Calculated properties

crystal  space group  theory  result
Pt2 S2 Ta11 W3  P4mm  r2SCAN+rVV10  density ρ 16.40 g/cm3; cohesive energy Ec 7.92 eV atom⁻¹; density of states at the Fermi energy 0.739 per eV per atom
I1 Li1 Mn2 Te2  Cmc2_1  r2SCAN  enthalpy of formation -0.8 eV atom⁻¹